First-principles data

[r2SCAN+rVV10] Pca2_1 Hf₀.₅Zr₀.₅O₂ (111) slab in vacuum (6 cation layers), polar axis c, Hf and Zr in alternate planes, with 1 × (OH⁻ added on the positive face and H⁺ added on the negative face), doped with 1 La for Hf and 1 interstitial H per 45 Å² cell, dopants in the outermost cation layer at the polarization's positive face (remark: not checked against measurements): energy to dissolve hexagonal La₂O₃ along with H₂O in the host and precipitate monoclinic HfO₂ = -2.197 eV per La